Simulation summary

When the reaction O-[C4H12NSi]* + MoOCl4 → O-MoCl4(O[C4H12NSi])* at a full inhibitor layer of bis(dimethylamino)dimethylsilane (bound by SiMe2(NMe2)2 + H* → SiC4H12N* + C2H7N; 1.8 per nm²) on OH-terminated amorphous Al2O3 (7.2 OH nm⁻²) (surface cell area 1.11 nm²) is calculated with rev-vdW-DF2//r2SCAN+rVV10 (remark: not checked against measurements; from a constrained structure, not a true saddle; one patch of a glass that a learned potential made; the slab has a lower form), the energy of the transition state with respect to the separated reactants is 0.79 eV and the E_a from the adsorbed state is 1.46 eV.

We ran optB88-vdW//r2SCAN+rVV10 on the reaction [C5H13O2Si]* + Hf(NEtMe)4 → NEtMe* + [C5H13O2Si]Hf(NEtMe)3* (Hf(NEtMe)4 = tetrakis(ethylmethylamido)hafnium) at a full inhibitor layer of trimethoxy(propyl)silane (bound by Si(nPr)(OMe)3 + H* → SiC5H13O2* + CH4O; 2.5 per nm²) on OH-terminated amorphous HfO2 (6.7 OH nm⁻²) (surface cell area 1.19 nm²) (remark: not checked against measurements; from a constrained structure, not a true saddle; one patch of a glass that a learned potential made) and found that its energy of the transition state with respect to the separated reactants is 1.64 eV and its E_a from the adsorbed state is 2.69 eV.

We ran optB88-vdW//r2SCAN+rVV10 on the reaction N-H* + Hf(NMe2)4 → N-Hf(NMe2)3* + HNMe2 (Hf(NMe2)4 = tetrakis(dimethylamido)hafnium) at a full inhibitor layer of hexafluoroacetylacetone (enol) (bound by Hhfac + NH2* → C5HO2F6* + NH3; 1.7 per nm²), less one molecule per cell, on amorphous Si3N4 with 4.3 NH2 and 4.3 NH per nm² (1.16 nm² cell) (remark: not checked against measurements; its edge-sharing tetrahedra may be unusually reactive; one patch of a glass that a learned potential made; the slab has a lower form) and found that its energy of the transition state with respect to the separated reactants is -0.71 eV, its E_a from the adsorbed state is 0.61 eV, its shift of the transition-state energy by the inhibitor, inhibited less uninhibited surface, each at its best site is 0.22 eV, its reaction energy from the separated reactants to the adsorbed products is -1.52 eV and its ΔE, separated reactants → separated products is -0.90 eV.

We ran optB88-vdW//r2SCAN+rVV10 on the reaction Hf(MeCp)2Me(OMe) → Hf(MeCp)2(OMe)* + Me* (Hf(MeCp)2Me(OMe) = methoxo(methyl)bis(methylcyclopentadienyl)hafnium) at a full inhibitor layer of ethanol (bound by EtOH → C2H5O* + ½ H2; 6.7 per nm²) on clean W(110) (surface cell area 1.48 nm²) (remark: not checked against measurements; an unconfirmed saddle; the inhibitors move aside, over an unknown barrier) and found that its energy of the transition state with respect to the separated reactants is 1.95 eV, its E_a from the adsorbed state is 2.90 eV and its shift of the transition-state energy by the inhibitor, inhibited less uninhibited surface, each at its best site is 4.36 eV.

We ran r2SCAN on r2SCAN+rVV10 geometries on the reaction Si-O + H2O → Si-OH + H-O of one molecule with one Si-O bond in glassy Zn2SiO4 (minimum over the sampled bonds of this type) (remark: barely checked against measurements; a learned potential made the glass; probably about 0.2 eV too low, to judge by coupled cluster on molecules; the search is unsure in glasses with a metal; the molecule may have easier ways to react) and found that its transition-state energy relative to the gas-phase molecule and pristine glass is -0.04 eV.

When the reaction Hf(NMe2)4 → C8H23HfN4* + H* (by C-H scission; Hf(NMe2)4 = tetrakis(dimethylamido)hafnium) at a full inhibitor layer of pyridine (bound by pyridine → C5H4N* + ½ H2; 4.7 per nm²) on clean Cu(111) (surface cell area 1.48 nm²) is calculated with optB88-vdW//r2SCAN+rVV10 (remark: not checked against measurements; the inhibitors move aside, over an unknown barrier), the energy of the transition state with respect to the separated reactants is 1.88 eV and the E_a from the adsorbed state is 2.70 eV.

When the reaction RuO4 → RuO3* + O* at a full inhibitor layer of CF3COOH (bound by CF3COOH → C2O2F3* + ½ H2; 6.3 per nm²) on clean Ru(0001) (surface cell area 1.57 nm²) is calculated with optB88-vdW//r2SCAN+rVV10 (remark: not checked against measurements; the inhibitors move aside, over an unknown barrier; the top may be a constrained point on the way into the layer), the energy of the transition state with respect to the separated reactants is 2.67 eV and the shift of the transition-state energy by the inhibitor, inhibited less uninhibited surface, each at its best site is 7.23 eV.

We ran optB88-vdW//r2SCAN+rVV10 on the reaction O-H* + MoCl5 → O-MoCl4* + HCl at a full inhibitor layer of (tert-butyl)(dimethylamino)dimethylsilane (bound by SiMe2(tBu)(NMe2) + H* → SiC6H15* + C2H7N; 2.1 per nm²) on OH-terminated amorphous SiO2 (4.1 OH nm⁻²) (surface cell area 1.45 nm²) (remark: not checked against measurements; one patch of a glass that a learned potential made; the slab has a lower form) and found that its energy of the transition state with respect to the separated reactants is 0.53 eV, its E_a from the adsorbed state is 1.48 eV, its shift of the transition-state energy by the inhibitor, inhibited less uninhibited surface, each at its best site is 1.15 eV, its reaction energy from the separated reactants to the adsorbed products is 0.23 eV and its ΔE, separated reactants → separated products is -0.17 eV.

We ran rev-vdW-DF2//r2SCAN+rVV10 on the reaction MoO2Cl2 → MoO2Cl2* (between the inhibitors) at a full inhibitor layer of trimethoxy(propyl)silane (bound by Si(nPr)(OMe)3 → SiC5H13O2* + CH2O* + ½ H2; 2.0 per nm²) on clean Mo(110) (surface cell area 1.54 nm²) (remark: not checked against measurements; the top may be a constrained point on the way into the layer) and found that its energy of the transition state with respect to the separated reactants is -0.75 eV.

When the reaction O-H* + MoCl5 → O-MoCl4* + HCl at a full inhibitor layer of butanethiol (bound by BuSH + OH* → C4H9S* + H2O; 4.1 per nm²), less one molecule per cell, on a-MoO3 with 4.1 OH/nm² (Mo native oxide model) (surface cell area 1.46 nm²) is calculated with r2SCAN+rVV10 (remark: not checked against measurements; from a constrained structure, not a true saddle; one patch of a glass that a learned potential made; the products lie above the transition state), the energy of the transition state with respect to the separated reactants is -0.48 eV and the shift of the transition-state energy by the inhibitor, inhibited less uninhibited surface, each at its best site is -0.19 eV.

We ran rev-vdW-DF2//r2SCAN+rVV10 on the reaction Ru(tmm)(CO)3 → Ru(tmm)(CO)2* + CO* (Ru(tmm)(CO)3 = tricarbonyl(trimethylenemethane)ruthenium) at a full inhibitor layer of butanethiol (bound by BuSH → C4H9S* + ½ H2; 5.6 per nm²) on bare TiN(100) (1.78 nm² cell) (remark: not checked against measurements; from a constrained structure, not a true saddle; the inhibitors move aside, over an unknown barrier; the reference layer relaxed to a lower form) and found that its energy of the transition state with respect to the separated reactants is 5.76 eV and its shift of the transition-state energy by the inhibitor, inhibited less uninhibited surface, each at its best site is 6.06 eV.